Simulation summary

CaCeO$_8$Pa$_2$ (I$\bar{4}$m2); DFT-r2SCAN; conduction-band effective mass: 16.00 m0
Bi$_3$GePt$_2$ (Pm); r²SCAN+rVV10; mean Bader effective charge Q$_B$ of Pt: -0.87 e; mean Bader effective charge Q$_B$ of Ge: 0.42 e; mean Bader effective charge Q$_B$ of Bi: 0.44 e
CuRh$_2$Sr$_3$ (R$\bar{3}$c); DFT-r2SCAN; ρλ product along the least favorable axis: 69.0 ×10⁻¹⁶ Ω m²
C4H4O2 (P-1); r²SCAN+rVV10; energy separation between the two highest valence bands: 0.17 eV
thallium calcium chloride (Cmcm); r²SCAN+rVV10; formation enthalpy: -2.19 eV atom⁻¹
SbSnSr (Cmcm); r²SCAN+rVV10; imaginary part of the interband dielectric function at 0.5 eV: 15; imaginary part of the interband dielectric function at 0.75 eV: 12; imaginary part of the interband dielectric function at 1 eV: 11; imaginary part of the interband dielectric function at 1.25 eV: 11; imaginary part of the interband dielectric function at 1.5 eV: 6.6; imaginary part of the interband dielectric function at 2 eV: 7.8
Ni7AlAs2 (I4/mmm); DFT-r2SCAN; imaginary part of the interband dielectric function at 0.5 eV: 50; imaginary part of the interband dielectric function at 0.75 eV: 39; imaginary part of the interband dielectric function at 1 eV: 58; imaginary part of the interband dielectric function at 1.25 eV: 44; imaginary part of the interband dielectric function at 1.5 eV: 31; imaginary part of the interband dielectric function at 2 eV: 18
Y2Sc2CSb2 (I4/mmm); DFT-r2SCAN; imaginary part of the interband dielectric function at 0.5 eV: 31; imaginary part of the interband dielectric function at 0.75 eV: 20; imaginary part of the interband dielectric function at 1 eV: 17; imaginary part of the interband dielectric function at 1.25 eV: 12; imaginary part of the interband dielectric function at 1.5 eV: 9.1; imaginary part of the interband dielectric function at 2 eV: 7.9
RbTaN2 (I-42d); r²SCAN shifted to the HSE06 gap; long-wavelength index of refraction: 2.25; high-frequency relative permittivity: 5.06; n at 589 nm: 2.38; long-wavelength refractive-index anisotropy: 0.002; birefringence at a wavelength of 589 nm: 0.006; constringence: 12
Pd$_6$ScTl (P4/mmm); DFT-r2SCAN; volume-normalised absorption cross-section of a small spherical particle in water over 400–700 nm: 12 μm²/μm³; volume-normalised absorption cross-section of a small spherical particle in water over 700–1350 nm: 4.1 μm²/μm³
Ba2CaPd4In3 (P-4m2); DFT-r2SCAN; principal EFG component V$_{zz}$ at the Ba site: -4.49 ×10²¹ V/m²; asymmetry parameter η of the Ba EFG tensor: 0.51; magnitude of C$_Q$(Ba): 25.6 MHz; highest Ba NQR frequency: 13.4 MHz; principal EFG component V$_{zz}$ at the Ca site: 3.37 ×10²¹ V/m²; asymmetry parameter η of the Ca EFG tensor: 0.00
Ag$_7$Br$_{12}$K (Im$\bar{3}$); r²SCAN+rVV10; spontaneous magnetization: 0.024 T; spin polarization P at the Fermi energy: 0.0 %
GeNaO$_4$Rh (Imma); DFT-r2SCAN; B/G: 2.43; v$_l$: 6.61 km s⁻¹; transverse sound velocity: 3.41 km s⁻¹; mean acoustic wave velocity: 3.81 km s⁻¹; Debye temperature θ$_D$: 507 K; lower limit of lattice thermal conductivity: 1.5 W m-1 K-1
Nb$_2$Ru$_3$V (P4/mmm); DFT-r2SCAN; colour parameter L*: 83; redness (a*): 1; b* (CIELAB color): -2; chroma in the CIE L*a*b* colour space: 2
Cl$_3$FRb$_4$ (Cmmm); r²SCAN + spin-orbit coupling; VB spin splitting: 0.00 meV; VB spin-splitting coefficient α: 0.00 eV Å; spin splitting of the conduction band: 0.00 meV; spin-splitting coefficient α for conduction electrons: 0.00 eV Å
Mg$_2$Rh (Cmcm); DFT-r2SCAN; optical dielectric constant (real part, 633 nm): -8.0; imaginary relative permittivity (2nk) at 633 nm: 17
CoGaSe$_3$ (Pnma); r²SCAN shifted to the HSE06 gap; long-wavelength index of refraction: 3.09; high-frequency relative permittivity: 9.52; n at 589 nm: 4.01; long-wavelength refractive-index anisotropy: 0.238; birefringence at a wavelength of 589 nm: 0.602; photon energy hν at the 1 per micron onset of direct absorption: 1.74 eV
Ca$_2$CuRhSn$_4$ (Amm2); DFT-r2SCAN; shear modulus: 29.1 GPa; modulus of elasticity: 75.9 GPa; Poisson coefficient: 0.30; ρ: 6.63 g/cm3; modulus of hydrostatic compression: 61.8 GPa; universal anisotropy index A^U: 0.88
Ba$_7$S$_5$Se (Cmcm); r²SCAN+rVV10; number of electrons outside the atoms per formula unit: 0.21
CdI2-type TiCl2 (P-3m1); r²SCAN+U+rVV10; electron DOS effective mass: 5.8 m0; N$_C$ (300 K): 3.5e+20 cm⁻³; energy separation to the next conduction band of the same spin: 0.63 eV; hole eff. mass: 8.4 m0; m$_h$* (DOS): 12 m0; valence-band effective DOS at 300 K: 1.1e+21 cm⁻³
Mo4Al (I4/m); DFT-r2SCAN; mean atoms-in-molecules (AIM) basin volume for Mo: 16.7 Å³; mean atoms-in-molecules (AIM) basin volume for Al: 10.1 Å³
AuCu$_3$Pd$_4$ (Pmma); DFT-r2SCAN; reflectivity (450 nm): 55 %; reflectivity (550 nm): 60 %; reflectivity (633 nm): 62 %; reflectivity (650 nm): 63 %
Au$_2$Cu$_5$Pt$_2$ (C2/m); DFT-r2SCAN; imaginary part of the interband dielectric function at 0.5 eV: 66; imaginary part of the interband dielectric function at 0.75 eV: 41; imaginary part of the interband dielectric function at 1 eV: 28; imaginary part of the interband dielectric function at 1.25 eV: 25; imaginary part of the interband dielectric function at 1.5 eV: 23; imaginary part of the interband dielectric function at 2 eV: 17
In$_5$Pt$_2$Zr$_4$ (P2/m); DFT-r2SCAN; volume per atom: 21.4 Å^3/atom
Br$_8$In$_2$SnU (P$\bar{1}$); r²SCAN+U; electron DOS effective mass: 10 m0; N$_C$ (300 K): 8.1e+20 cm⁻³; energy separation to the next conduction band of the same spin: 0.09 eV; exchange splitting between the conduction band minima of the two spin channels: 0.98 eV; hole eff. mass: 2.3 m0; m$_h$* (DOS): 3.0 m0
CoGa$_2$Y$_2$ (C2/m); DFT-r2SCAN; bulk modulus: 75 GPa
GaSb$_3$Ti$_5$ (P6$_3$/mcm); DFT-r2SCAN; ρλ product along the least favorable axis: 32.8 ×10⁻¹⁶ Ω m²
Au$_2$CaMg$_4$ (P4$_2$/mnm); DFT-r2SCAN; Drude plasma frequency: 5.00 eV; Fermi velocity v$_F$ (rms): 7.76 ×10⁵ m/s; ρ$_0$ × λ: 15.9 ×10⁻¹⁶ Ω m²; lowest plasma frequency ω$_p$: 4.50 eV; maximum plasma frequency: 5.87 eV; figure of merit ρλ along the optimal transport axis: 12.0 ×10⁻¹⁶ Ω m²
Cl$_2$Co$_2$O$_3$Se (P2$_1$/m); DFT-HSE06; calculated E$_{gap}$: 4.11 eV
Am(CO3)F (P-62m); DFT-r2SCAN; Am spin moment magnitude (with SOC): 5.24 Bohr magnetons; net μ$_{spin}$ (SOC): 1.94 μB per formula unit
AlCuPdPt (Pmmm); DFT-r2SCAN; mean atoms-in-molecules (AIM) basin volume for Pd: 17.2 Å³; mean atoms-in-molecules (AIM) basin volume for Pt: 20.9 Å³; mean atoms-in-molecules (AIM) basin volume for Cu: 10.9 Å³; mean atoms-in-molecules (AIM) basin volume for Al: 5.7 Å³
Ag$_3$Pd$_3$Se$_8$ (R$\bar{3}$m); DFT-r2SCAN; optical dielectric constant (real part, 633 nm): 1.7; imaginary relative permittivity (2nk) at 633 nm: 17